First-principles data

* trigonal Ge<sub>2</sub>As<sub>2</sub>Te<sub>5</sub> (space group #164), Al<sub>Ge</sub>, 1 in 8: PW91 (remark: doubtful: it includes the strain energy of another functional's geometry) substitution energy E<sub>sub</sub> -0.3 eV
* hexagonal NbTaC<sub>2</sub> (space group #187), W<sub>Ta</sub>, 1 in 8: GGA-PBE (remark: doubtful: it includes the strain energy of another functional's geometry) substitution energy E<sub>sub</sub> 1.3 eV
* AlB2-type YB<sub>2</sub>, La<sub>Y</sub>, 1 in 8: DFT-LDA (remark: doubtful: it includes the strain energy of another functional's geometry) substitution energy E<sub>sub</sub> 1.8 eV
* rhombohedral AlScN<sub>2</sub> (space group #166), Se<sub>N</sub>, 1 in 14: AM05 (remark: doubtful: it includes the strain energy of another functional's geometry) substitution energy E<sub>sub</sub> 4.4 eV
* D0c AlPt<sub>3</sub>, Ge<sub>Al</sub>, 1 in 8: PET-OMat-S (machine-learned potential) substitution energy E<sub>sub</sub> 1.5 eV
* zinc-blende SiGe, Ga<sub>Si</sub>, 1 in 16: SevenNet-0 (machine-learned potential) substitution energy E<sub>sub</sub> 0.0 eV
* orthorhombic GeS (space group #62), I<sub>S</sub>, 1 in 16: DFT-LDA (remark: doubtful: it includes the strain energy of another functional's geometry) substitution energy E<sub>sub</sub> 0.9 eV
* Bi8TeSe3 (space group P3m1), In substituting for Bi (site 6 of 8), 1 in 32: r2SCAN+D3(BJ)-ATM (remark: doubtful: it includes the strain energy of another functional's geometry) substitution energy E<sub>sub</sub> 0.4 eV
* B3 AlSb, In<sub>Al</sub>, 1 in 16: GGA-PBEsol substitution energy E<sub>sub</sub> 0.1 eV
* rhombohedral PtTe (space group #166), Bi<sub>Te</sub>, 1 in 14: MACE-MPA-0 (machine-learned potential) (remark: doubtful: it includes the strain energy of another functional's geometry) substitution energy E<sub>sub</sub> 0.4 eV
* rhombohedral CaBaF<sub>4</sub> (space group #166), Lu<sub>Ba</sub>, 1 in 4: GGA-PBE substitution energy E<sub>sub</sub> 1.6 eV
* rhombohedral AlNi (space group #166), Li<sub>Ni</sub>, 1 in 16: GGA-PBE substitution energy E<sub>sub</sub> 0.8 eV
* zinc-blende FeN (space group #216), Co<sub>Fe</sub>, 1 in 16: SevenNet-0 (machine-learned potential) substitution energy E<sub>sub</sub> 0.3 eV
* face-centered cubic Co, Al<sub>Co</sub>, 1 in 27: GGA-PBE substitution energy E<sub>sub</sub> -0.9 eV
* θ-CuAl<sub>2</sub> (space group #140), Li<sub>Cu</sub>, 1 in 8: SCAN (remark: doubtful: it includes the strain energy of another functional's geometry) substitution energy E<sub>sub</sub> 0.9 eV
* FeB-type LaSi, Al<sub>Si</sub>, 1 in 16: PBE+D4 (remark: doubtful: it includes the strain energy of another functional's geometry) substitution energy E<sub>sub</sub> 0.7 eV
* rock-salt AgI, Ca<sub>Ag</sub>, 1 in 16: DFT-LDA substitution energy E<sub>sub</sub> -3.0 eV
* trigonal MoTaS<sub>2</sub>Se<sub>2</sub> (space group #156), Te<sub>Se</sub> (next to 3 Mo), 1 in 8: DFT-LDA (remark: doubtful: it includes the strain energy of another functional's geometry) substitution energy E<sub>sub</sub> 0.7 eV
* tetragonal GaZn<sub>2</sub>CuS<sub>4</sub> (space group #121), Ag<sub>Zn</sub>, 1 in 8: GGA-PBEsol substitution energy E<sub>sub</sub> 1.9 eV
* orthorhombic AlCuSe<sub>2</sub> (space group #38), In<sub>Al</sub>, 1 in 9: PBE+rVV10L (remark: doubtful: it includes the strain energy of another functional's geometry) substitution energy E<sub>sub</sub> 0.6 eV
* trigonal AlBaSiH (space group #156), Sn<sub>Al</sub>, under +0.5% of biaxial strain in the (0001) plane (on the ordered crystal's own axes), 1 in 9: LAK (remark: doubtful: it includes the strain energy of another functional's geometry) substitution energy E<sub>sub</sub> 1.2 eV
* PtPdSi (space group C2/m), In substituting for Pd, 1 in 8: GGA-PBEsol substitution energy E<sub>sub</sub> 2.4 eV
* Cr2AgTe4 (space group I41/amd), Bi substituting for Ag, 1 in 4: GGA-PBEsol substitution energy E<sub>sub</sub> 0.7 eV
* layered NbLiO<sub>2</sub>, F<sub>O</sub>, 1 in 16: DFT-LDA substitution energy E<sub>sub</sub> 2.2 eV
* BaAgBi (space group P63/mmc), K substituting for Ba, 1 in 8: PBE+D3(BJ) (remark: doubtful: it includes the strain energy of another functional's geometry) substitution energy E<sub>sub</sub> 1.5 eV
* tetragonal Ga<sub>3</sub>PtY (space group #119), Al<sub>Ga</sub> (5-fold site), 1 in 15: DFT-LDA (remark: doubtful: it includes the strain energy of another functional's geometry) substitution energy E<sub>sub</sub> -0.1 eV
* Ti2HfCN2 (space group P3m1), Zr substituting for Hf, 1 in 4: PET-MAD-S 1.6 (machine-learned potential) substitution energy E<sub>sub</sub> 0.2 eV
* hexagonal VBiS<sub>4</sub> (space group #187), Cd<sub>Bi</sub>, 1 in 4: PET-OMat-S (machine-learned potential) (remark: doubtful: it includes the strain energy of another functional's geometry) substitution energy E<sub>sub</sub> 0.4 eV
* GeBi<sub>2</sub>Te<sub>4</sub>, Sb<sub>Te</sub> (3-fold site) in a sheet, 1 in 16: DFT-LDA (remark: doubtful: it includes the strain energy of another functional's geometry) substitution energy E<sub>sub</sub> 1.1 eV
* beta-Y2Si2O7 (space group C2/m), Sb substituting for Si, 1 in 6: GGA-PBEsol (remark: doubtful) substitution energy E<sub>sub</sub> 6.6 eV
* beta-Ag<sub>2</sub>Se, As<sub>Se</sub>, 1 in 8: BLYP+D3 (remark: doubtful: it includes the strain energy of another functional's geometry) substitution energy E<sub>sub</sub> 1.3 eV
* tetragonal InBSb<sub>2</sub> (space group #115), Sn<sub>In</sub>, 1 in 8: PET-OMat-S (machine-learned potential) substitution energy E<sub>sub</sub> 0.4 eV